Computed values

## Ge(100)-(2×1), with one H on each dimer atom, etch step (*Ge)2(*GeH)Ge(NH2) + H2O(g) → (*Ge)2Ge(NH2)(OH) + *GeH2 (H2O breaking the Ge-Ge dimer bond), 1.28 nm² cell
rev-vdW-DF2//r2SCAN+rVV10 results
remark: r2SCAN+rVV10 missed its lab check on barriers
activation energy from the adsorbed state: 1.11 eV
TS energy relative to isolated reactants: 0.70 eV
reverse barrier: 0.74 eV

## h-BN, boron-boron pair (B_N–B_N), at the measured lattice, charge +1, spin 1/2, about Cs symmetry, nucleus: B with 2 N at 1.44 to 1.45 Å and 1 B at 1.79 Å, 1.79 Å from the atom with the most spin, mean of 2 alike
DD-PBE0 on HSE06 geometries results
¹¹B isotropic HFCC: -8.78 MHz
dipolar hyperfine coupling T of ¹¹B (A∥ = a_iso + 2T): 0.61 MHz
C_Q(¹¹B): 3.57 MHz
Voronoi spin population of the atom: 0.006 electrons

## hydroxylated α-cristobalite SiO2(101) (single silanols, 4.9 OH/nm²), band of the O-H stretch of hydrogen-bonded OH bonded to Si (one mode per cell) at the reacting site after the step O-HfBr3* + H2S → O-HfBr2(SH)* + HBr (earlier: HfBr4 binds at O-H and loses Br as HBr), 1.6 nm² cell
PBEsol results
remark: such values missed their lab check in r2SCAN+rVV10; the product may have lower forms
wave number (harmonic): 3182 cm⁻¹

## TaN [P-6m2], cadmium diffusion by exchange with a vacancy, on N's site, paired with a vacancy of N
r²SCAN results
remark: not checked against measurements; may not be converged with the cell's size; a structure wasn't relaxed in its final electronic state; the host rearranges differently round the pair and the lone vacancy
impurity–vacancy binding energy (positive if attractive): 0.90 eV

## zinc-blende CdTe, phosphorus-chlorine pair (P_Te–Cl_Te), charge 0, Cs symmetry, local vibrational mode: the 3rd highest of 4, mainly a stretch of Cd-P
r²SCAN results
wave number within the harmonic approximation: 284 cm⁻¹
harmonic frequency calculated in the 64-atom host supercell with one k-point: 284 cm⁻¹

## monoclinic ZrO2, fluorine-calcium pair (F_i–Ca_Zr), charge -3
r²SCAN results
remark: such values missed their lab check, which had only other elements
Zr 3d initial-state CLS (binding-energy scale, perfect-crystal reference) of one atom at a distance of 2.8 Å from the defect centre: -0.57 eV
Zr 3d initial-state CLS (binding-energy scale, perfect-crystal reference) of one atom at a distance of 3.2 Å from the defect centre: -0.33 eV

## HfC [Fm-3m], molybdenum incorporated on the hafnium sublattice, rich limits set by the pure elements or spontaneous vacancies, ignoring other compounds
optB86b-vdW on r2SCAN geometries results
remark: not checked against measurements
solution energy of Mo under Hf-rich conditions, relative to bulk Mo: 1.40 eV
solution energy of Mo under C-rich conditions, relative to bulk Mo: -0.01 eV

## Al2O3 layer on the (001) surface of germanium, O atom (bonded to 2 Al at 1.80 to 1.96 Å and 1 Ge at 1.89 Å; 2.1 Å from the defect's centre; 1.8 Å into the amorphous Al2O3 from the interface) at a Ge dangling bond (backed by three Ge) with added F (charge 0; 0.4 Å into the amorphous Al2O3 from the interface) in a stack
PBEsol ΔSCF on HSE06 geometries results
remark: atoms' shifts narrowly missed their lab check; one small model of the interface; the defect has rebonded away from its first site
O 1s BE shift vs. the same atom without the defect: 0.09 eV
initial-state contribution to the O 1s core-level shift relative to the same atom without the defect: 0.81 eV
contribution of final-state screening to the oxygen 1s XPS shift compared with the same atom without the defect: -0.72 eV

## amorphous In-Ga-Zn oxide (In:Ga:Zn = 1:4:1), O atom (bonded to 3 Ga; 3.80 Å from the defect) at an O vacancy holding one H (charge +1; as H on metal; the missing O was bonded to 1 In and 2 Ga; nearest metals Ga at 1.8 Å, Ga at 1.9 Å, In at 2.4 Å, Ga at 3.2 Å and Ga at 3.5 Å)
LAK on r2SCAN geometries results
remark: such values missed their lab check; a learned potential made the glass
oxygen-17 quadrupolar coupling C_Q: 5.53 MHz

## diffusion of the pair of substitutional Ta and a vacancy on Ti sites along the (011) twin boundary in C54 TiSi2, with a the shortest axis and c the longest
RPBE results
remark: not checked against measurements; a path might leave an antisite behind
diffusion barrier along [100]: 4.59 eV
minimum migration barrier over directions, relative to the bulk value: -0.77 eV
migration barrier in the easiest direction minus the bulk's, plus the segregation energy: -1.08 eV

## C [Fd-3m], interstitial Li at the intrinsic stacking fault on (111), charge +1
PBEsol on rescaled r2SCAN geometries (VASP) results
remark: not checked against measurements
segregation energy for the most stable site in the planar fault, with negative values meaning binding: -0.976 eV

## Ga2O3 glass, reaction Ga-O + H2 → Ga-H + H-O of one molecule with one Ga-O bond, at one 1.84 Å bond picked as typical, with the attacked Ga bonded to 5 O, and the leaving O to 3 Ga at angles of 99° and 129° to the bond, with the molecule beside it, before it reacts
r2SCAN+rVV10 results
remark: a learned potential made the glass
Ga···O separation of the attacked centre and the leaving atom: 1.85 Å
separation between the Ga under attack and the incoming molecule's attacking H: 3.07 Å
distance of the transferred hydrogen from the incoming molecule's attacking hydrogen: 0.75 Å
distance between the leaving O and the transferred H: 2.89 Å